Q: What does PBE0-D3(BJ)//ωB97X-D3(BJ) give for the product complex of the vapor-phase ligand redistribution TiBr4 + Ga(CH3)3 → Ti(CH3)Br3 + Ga(CH3)2Br (S = 0) (remark: not checked against measurements)?
A: The relative enthalpy ΔH at 298 K (isolated reactants taken as zero) is -50.5 kJ mol⁻¹.

Q: What does r2SCAN ΔSCF on r2SCAN+rVV10 geometries give for a C atom (bonded to 3 H and N) of intact adsorbed HNEtMe on bare α-Al2O3(0001) (coverage 0.73 per nm²)?
A: The binding energy E_b of the carbon 1s level with respect to the vacuum level of the surface without adsorbates (calibrated to one measured line) is 291.52 eV.

Q: What does r2SCAN on r2SCAN+rVV10 geometries give for a surface Ga atom (bonded to 3 As, and to Cl and Zr of the adsorbate; 0.6 Å below the adsorbate-free surface's top heavy atom) beside intact adsorbed ZrCl4 on clean (110)-oriented GaAs surface (coverage = 0.74/nm2)?
A: The Ga Bader charge (ground state) is 0.76 e and the final-state Bader charge of Ga, including the core-hole charge is 0.71 e.

Q: What does PBEsol give for yttrium-doped ZrO2 in the polar Pca2_1 phase, Y on 12.5% of cation sites with compensating V_O on 3.12% of O sites ((001) film, +2% biaxial strain, Zr28Y4O62 SQS cell, homogeneous polarization switching with polar and spacer layers interchanged) (remark: the same calculation in r2SCAN+rVV10 missed its lab check; a more distorted form of the stress-free polar phase is lower; real films switch at far lower fields)?
A: The forward intrinsic coercive field (maximum-slope estimate from the switching path) is 10.3 MV/cm and the intrinsic E_c from the steepest slope of the path (backward) is 5.0 MV/cm.

Q: What does RPBE give for an isolated Ag adatom on the bare TiC(100) surface (remark: the same calculation in r2SCAN+rVV10 missed its lab check on metal adatoms)?
A: The ΔE_ads from the free atom (negative = exothermic) is -1.048 eV.

Task: estimate the HSE06 on r2SCAN geometries result for an O atom (bonded to 3 In and 1 Zn at 2.02 to 2.43 Å) in amorphous indium-zinc oxide (2:1 In:Zn) (no defects, quench #4) (remark: such values missed their lab check; a learned potential made the glass).
Answer: C_Q(¹⁷O) 1.97 MHz

Task: estimate the PBEsol on HSE06 geometries result for C on O's site next to In on Hf's site in monoclinic HfO2 [P21/c] (charge 0, spin 1/2, on the O site with 3 Hf at a mean 2.08 Å, about C1 symmetry, nucleus: O with 2 Hf at 1.98 to 2.05 Å and 1 In at 2.16 Å, 2.78 Å from the atom with the most spin).
Answer: ¹⁷O isotropic hyperfine coupling constant -11.4 MHz, ¹⁷O anisotropic HFCC A_aniso (A∥ = A_iso + 2A_aniso) -2.83 MHz, nuclear quadrupole coupling constant of ¹⁷O -1.03 MHz and Voronoi atomic spin population ρ 0.020 electrons

Task: estimate the optB88-vdW//rev-vdW-DF2 result for the decomposition of surface-bound N2H4 to surface-bound NH2NH and H on Ir(111) with 7.8 coadsorbed CO per nm² (A = 1.03 nm²) (remark: not checked against measurements; the layer rearranges into a higher form than its reference, and a lower one may exist).
Answer: reaction energy at infinite separation of the adsorbed species -0.06 eV